{"formula": "the reaction IrCl(CO)3* → IrCl(CO)2* + CO* on Si-terminated IrSi(011) (axes b < a < c) precovered with 10.2 H per nm²", "case": "1.57 nm² cell", "xc": "r2SCAN+rVV10//rev-vdW-DF2", "remark": "the same calculation in rev-vdW-DF2 missed its lab check on clean surfaces' barriers; the layer rearranges into a higher form than its reference, and a lower one may exist", "barrier height from the adsorbed reactant to the transition state [eV]": 0.01, "E_a,app (from the gas-phase reactant) [eV]": -2.49, "change in transition-state energy from the clean surface, with both energies relative to the gas [eV]": 0.93}
{"formula": "surface reaction Al(CH3CH(CH2)CH3)3Cl(ads) → Al(CH3CH(CH2)CH3)2Cl(ads) + CH3CH(CH2)CH3(ads) on RuAl(110) with mixed Al/Ru termination", "xc": "rev-vdW-DF2", "remark": "this method missed its lab check; a lower path, on which other bonds change too, may exist", "barrier height from the adsorbed reactant to the transition state [eV]": 0.68}
{"formula": "reaction Ru(MeCp)2* → Ru(MeCp)* + (MeCp)* on Ru(0001) precovered with 7.5 NH per nm²", "case": "1.59 nm² cell", "xc": "rev-vdW-DF2", "remark": "this method missed its lab check on clean surfaces' barriers; the layer has a lower arrangement that the search missed; DFT didn't follow the whole path", "barrier height from the adsorbed reactant to the transition state [eV]": 1.95, "E_a,app (from the gas-phase reactant) [eV]": 1.03}
{"formula": "the reaction MoCp(CO)(NO)* → MoCp(NO)* + CO* on Mo(321)", "xc": "rev-vdW-DF2", "remark": "this method missed its lab check", "barrier height from the adsorbed reactant to the transition state [eV]": 0.58}
{"formula": "the reaction Ir(hfac)(CO)2* → Ir(CF3C(O)CC(CF3)O)(CO)2* + H* on Ir(111) precovered with 23.0 B per nm²", "case": "1.61 nm² cell, hfac: hexafluoroacetylacetonate", "xc": "rev-vdW-DF2", "remark": "this method missed its lab check on clean surfaces' barriers; the surface itself rearranges; the layer rearranges into a higher form than its reference, and a lower one may exist; the layer has a lower arrangement that the search missed; the search may have missed a lower arrangement of the layer", "barrier height from the adsorbed reactant to the transition state [eV]": 2.02}
{"formula": "MoCl4* → MoCl3* + Cl* on H-precovered, Si-terminated tetragonal MoSi2(112) (7.3 H/nm²)", "case": "1.24 nm² cell", "xc": "RPBE//rev-vdW-DF2", "remark": "the layer rearranges into a higher form than its reference, and a lower one may exist", "barrier height from the adsorbed reactant to the transition state [eV]": 0.10, "E_a,app (from the gas-phase reactant) [eV]": -0.27, "change in transition-state energy from the clean surface, with both energies relative to the gas [eV]": 0.94}
{"formula": "the reaction CoH(PF3)4* → CoH(PF3)3* + PF3* on Co/Si-terminated CoSi(100) precovered with 5.1 CH3 per nm²", "case": "1.56 nm² cell", "xc": "rev-vdW-DF2", "remark": "this method missed its lab check on clean surfaces' barriers; it may split as it lands; only an estimate, as no saddle converged", "barrier height from the adsorbed reactant to the transition state [eV]": 1.31}
{"formula": "CH3* → CH2* + H* on Rh(100)", "xc": "optB88-vdW//rev-vdW-DF2", "remark": "the same calculation in rev-vdW-DF2 missed its lab check", "barrier height from the adsorbed reactant to the transition state [eV]": 0.37}
{"formula": "dissociation of adsorbed HfI3 into adsorbed HfI2 and I on the Hf/N-terminated HfN(100) surface", "xc": "rev-vdW-DF2", "remark": "this method missed its lab check", "barrier height from the adsorbed reactant to the transition state [eV]": 0.19}
{"formula": "Ta(CH3)3Cl2* → Ta(CH3)2Cl2* + CH3* on Al3Ta(110) with Al termination and a CH3CH(CH2)CH3 precoverage of 3.6 per nm²", "case": "1.4 nm² cell", "xc": "optB88-vdW//rev-vdW-DF2", "remark": "the same calculation in rev-vdW-DF2 missed its lab check on clean surfaces' barriers; DFT didn't follow the whole path", "barrier height from the adsorbed reactant to the transition state [eV]": 1.18, "E_a,app (from the gas-phase reactant) [eV]": 0.48}
{"formula": "reaction C2* → 2 C* on Al-terminated D023-ZrAl3(110)", "xc": "optB88-vdW//rev-vdW-DF2", "remark": "the same calculation in rev-vdW-DF2 missed its lab check", "barrier height from the adsorbed reactant to the transition state [eV]": 1.54}
{"formula": "reaction Cu(hfac)(cod)* → Cu(hfac)* + cod* on Al/Cu-terminated θ-CuAl2(101)", "case": "cod: 1,5-cyclooctadiene, hfac: hexafluoroacetylacetonate", "xc": "r2SCAN+rVV10//rev-vdW-DF2", "remark": "the same calculation in rev-vdW-DF2 missed its lab check; it probably has a faster way to split", "barrier height from the adsorbed reactant to the transition state [eV]": 0.58, "E_a,app (from the gas-phase reactant) [eV]": -2.27}